First-principles data

At the rev-vdW-DF2 level, HCN* → CN* + H* on N/Ti-terminated TiN(100) shows a length of the breaking C-H bond in the transition state of 1.35 Å, a transition-state imaginary-mode wavenumber with immobile slab atoms, sign dropped of 1036 1/cm, a net QTAIM charge on the adsorbate in the transition state of -0.29 e and a zero-point energy correction to the forward activation energy of -0.15 eV. According to HSE06-D3//r²SCAN+rVV10, butanal adsorbed on Si(100)-(2×1), with one Cl on each dimer atom (coverage 0.85 per nm², reacted: its O on 1 Si, 1 of its C on 1 Si, inserted into a surface bond, and in the surface 1 Si-Si bond opened) (remark: not checked against measurements; other products may be lower) has an adsorption energy with surface reaction, referenced to the gas-phase molecule (exothermic negative) of -1.16 eV. At the PBEsol on rescaled r²SCAN geometries level, O_i migration in tantalum nitride (TaN) (P-6m2) (remark: not checked against measurements; a lower path may have been missed) shows a migration barrier for 3D diffusion without ZPE correction of 4.44 eV and an E_m for 3D diffusion (incl. r2SCAN ZPE) of 4.38 eV. According to HSE06, Al_In-H complex near the a-HfO2/a-In2O3 interface (within non-crystalline In2O3, 6.7 Å from interface no. 1) (remark: one site in one model) has a total spin magnetization in charge state +1 of 0.00 μ_B. According to unimolecular rate theory on ωB97M-V//PBE0-D3(BJ), gaseous cyclo[C(CH2)CHCHCHCH] (partial pressure 10 Pa in 100 Pa of N2) (remark: this method missed its lab check on main-group rates; faster routes may be missing) has a log k upper limit (base 10, k in s⁻¹) for total one-step unimolecular decomposition at 100 °C of -48.6, a log k upper limit (base 10, k in s⁻¹) for total one-step unimolecular decomposition at 200 °C of -34.6, a log k upper limit (base 10, k in s⁻¹) for total one-step unimolecular decomposition at 300 °C of -25.5 and a log k upper limit (base 10, k in s⁻¹) for total one-step unimolecular decomposition at 400 °C of -19.1. According to CCSD(T)//ωB97X-D3(BJ), the gas-phase ion-pair formation e⁻ + nHexNH2 → CH3CH2CH2CH2CH2CH2NH⁺ (rearranged) + H⁻ + e⁻ (parent molecule: hexylamine) (remark: not checked against measurements) has a thermochemical threshold at 0 K of 8.66 eV. According to ωB97M-V//ωB97X-D3(BJ), cleavage of free C6F6⁺ into C6F5 and F with the charge retained on the F fragment (parent molecule: hexafluorobenzene) (remark: not checked against measurements) has a dissociation energy D_0 of 13.06 eV. According to HSE06, diffusion of the Sn_Mg-V_Mg complex in magnesium oxide (MgO) (path: the lowest for long-range travel, charge 0) (remark: not checked against measurements) has a lowest principal value of the elastic dipole difference, saddle point minus orientation-averaged ground state (positive = expansive) of -5.7 eV, a ΔP_2 (ΔP_1 ≤ ΔP_2 ≤ ΔP_3), principal values of the saddle-point elastic dipole minus the orientation-averaged ground-state dipole, positive = expansive of -5.5 eV and a max. principal value of the migration dipole tensor, transition state minus orientational average of the ground state (> 0 for expansion) of 17.3 eV. According to HISS, an O vacancy near the a-SiO2/monolayer-MoS2 interface (2.5 Å into the amorphous SiO2 from interface 1, total charge 0, reaction: Si-Si + HF → Si-F + H-Si) (remark: one path at one site in one model; not checked against measurements) has an energy barrier from the initial state to the transition state of 1.16 eV, an E_TS − E_FS of 4.01 eV and a reaction energy, ΔE of -2.85 eV. According to r²SCAN+rVV10, the reaction NMe3 → C3H9N* (in which the surface's N-Si bond parts; NMe3 = trimethylamine) on amorphous Si3N4 with 4.3 NH2 and 4.3 NH per nm² (1.16 nm² cell) (remark: one patch of a glass that a learned potential made; the slab has a lower form) has a N–Si separation at the saddle point for the bond that forms of 2.30 Å, a N–Si separation at the saddle point for the bond that breaks of 2.61 Å, a lower limit on the imaginary-mode wavenumber at the TS of 170 1/cm and a ZPE correction to the transition-state energy, relative to the separated reactants of 0.08 eV. According to LAK on r²SCAN geometries, an O atom (bonded to 1 In and 2 Zn; 3.36 Å from the defect) at interstitial H (charge +1; as a hydroxyl; nearest metals Zn at 2.5 Å, Zn at 2.5 Å, Zn at 2.5 Å, Ga at 3.2 Å and Ga at 3.2 Å) in a-In–Ga–Zn–O with cation ratio In:Ga:Zn = 1:2:1 (remark: such values missed their lab check; a learned potential made the glass) has a nuclear quadrupole coupling constant C_Q of ¹⁷O of 4.12 MHz. According to RPBE on rescaled r²SCAN geometries, B trapped at a vacancy of W in WSi2 (I4/mmm) (B next to 4 Si and 3 W, including the vacancy's formation, B taken from α-rhombohedral B, removed W referred to the pure element) (remark: not checked against measurements; vacancy energies converge slowly with the cell's size in this crystal) has a solution energy without ZPE correction of 4.76 eV. At the RPBE//rev-vdW-DF2 level, cyclo[C(CH2CH3)CH2CH2CHCH](ads) on Ru(0001) (remark: the same calculation in rev-vdW-DF2 missed its lab check) shows a formation energy w.r.t. CH4(g) + H2(g) of 7.29 eV. According to r2SCAN, an O atom (bonded to 1 Ga and 3 Zn at 1.87 to 2.14 Å) in a-In–Ga–Zn–O with cation ratio In:Ga:Zn = 5:1:6 (quenched, defect-free, sample ID 3) (remark: such values missed their lab check; a learned potential made the glass; the sign means little, as η is near 1) has a nuclear quadrupole coupling constant C_Q of ¹⁷O of 4.50 MHz and an asymmetry η_Q of the quadrupole coupling tensor of 0.96. According to ωB97M-V//ωB97X-D3(BJ), the gas-phase dissociation Ta(NEt)I3⁺ → TaI3 + NEt⁺ (rearranged) (remark: not checked against measurements; a ground state's spin is unsure) has a dissociation energy D_0 of 4.12 eV. According to r²SCAN on r²SCAN+rVV10 geometries, a surface Co atom (bonded to H and 7 Si; 0.6 Å below the adsorbate-free surface's top heavy atom) beside reacted H2S (split into SH (on Co and Si) and H (on Co)) on bare CoSi2(111), ending in a Si-Co-Si trilayer (coverage 0.91 per nm²) (remark: other products may be lower) has a ground-state Bader charge of Co of -0.96 e and a final-state Bader charge of Co, including the core-hole charge of -0.71 e. According to rev-vdW-DF2, SiH3N(CH3)2(ads) on (Ni,Si)-terminated NiSi(111) with CH2CHCH2(ads) already present at 1.7 nm⁻² (in-plane cell area 1.16 nm²) (remark: this method missed its lab check on clean surfaces; an adsorbed state may be short-lived) has an E_ads (negative if bound) of -0.92 eV. According to transition-state theory on rev-vdW-DF2//r²SCAN+rVV10, the reaction O-H* + Ru(EtCp)2 → O-Ru(EtCp)* + EtCpH (Ru(EtCp)2 = bis(ethylcyclopentadienyl)ruthenium) at a full inhibitor layer of trimethoxy(propyl)silane (bound by Si(nPr)(OMe)3 + H* → SiC5H13O2* + CH4O; 2.5 per nm²), less one molecule per cell, on a-HfO2 with an OH site density of 6.7 sites/nm² (cell footprint 1.19 nm², gas pressure set to 10 Pa) (remark: not checked against measurements; a surface atom is drawn up, over an unknown barrier; an unconfirmed saddle; one patch of a glass that a learned potential made; the separated products may be too high; with estimated vibrations) has a log10 of the net turnover frequency in s⁻¹ at 150 °C, neglecting competing reactions of -31.1, a log10 of the net turnover frequency in s⁻¹ at 250 °C, neglecting competing reactions of -24.5 and a log10 of the net turnover frequency in s⁻¹ at 350 °C, neglecting competing reactions of -20.4. According to scalar-relativistic r²SCAN, an isolated neutral Rb–Lu atom pair (lowest-lying state found, unrestricted orbitals) has a N↑ − N↓ at 0.8 Å separation of 0.00, a N↑ − N↓ at 0.9 Å separation of 0.00, a N↑ − N↓ at 1 Å separation of 0.00, a N↑ − N↓ at 1.1 Å separation of 2, a N↑ − N↓ at 1.6 Å separation of 2 and a N↑ − N↓ at 1.8 Å separation of 2. At the a collision-limit estimate on CCSD(T)//PBE0-D3(BJ) level, the gas-phase reaction Zn(NiPr2)2 → Zn(NiPr2) + NiPr2 (remark: not checked against measurements) shows a maximum possible log10 k∞ at 200 °C, k∞ in s⁻¹ of -15.3, a maximum possible log10 k∞ at 300 °C, k∞ in s⁻¹ of -8.9 and a maximum possible log10 k∞ at 400 °C, k∞ in s⁻¹ of -4.4. According to r²SCAN+rVV10, the reaction AlCl3(TMEDA)* + 3 H* (on O) → Al vacancy holding 3 H + AlCl3(TMEDA)(g) (TMEDA = tetramethylethylenediamine) at a top Al atom (originally bonded to 3 O) on bare amorphous Al2O3 (1.11 nm² cell) (remark: not checked against measurements; a state may be metastable; one patch of a glass that a learned potential made) has an energy cost of releasing the etch product from the surface into the gas phase of 2.18 eV. At the B3LYP-D4/C-PCM with no outer waters level, the aqueous [Ru(C2H3N)(H2O)5]³⁺ ion (octahedral, doublet, ligand bound by 1 N; ligand, in any protonation state: acetonitrile) shows a largest harmonic wavenumber of 3776 1/cm. At the r2SCAN level, nickel monoaluminide (NiAl) (Pm-3m) (constant hydrostatic P = 4 GPa, tension ∥ [100], other σ_ij relaxed, σ and ε referenced to the state under P alone) (remark: not checked against measurements; in r2SCAN an instability sets in before the peak) shows an ideal tensile strength (ITS, first local maximum in true stress) of 49.2 GPa and an engineering strain corresponding to the ideal tensile strength of 62.5 %. According to PBEsol ΔSCF on r²SCAN+rVV10 geometries, a surface Al atom (bonded to 6 Ru and 3 Al, and to Sn of the adsorbate; 0.1 Å below the adsorbate-free surface's top heavy atom; one of 2 alike) beside intact adsorbed Sn(NMe2)4 on clean RuAl(110) (coverage = 1.00/nm2) (remark: its lab check passed, but had no case like this; partly dissociated, with a bond stretched by over 18%; at best metastable, as a reacted form is lower) has an Al 2p3/2 relative binding energy (substrate line set to zero) of 0.15 eV.